DFT results

PET-OMat-S (machine-learned potential) gives ordered Mg0.5Zn0.5SiN2 (space group Pc, No. 7) an energy of mixing from MgSiN2 and ZnSiN2 in the Pna21 structure of -4.769 meV/atom.

HSE06 hybrid DFT predicts that Mg3ZnSi4N8 (space group P1) (remark: doubtful: it includes the strain energy of another functional's geometry) has an energy of mixing from MgSiN2 and ZnSiN2 in the Pna21 structure of -1.774 meV/atom.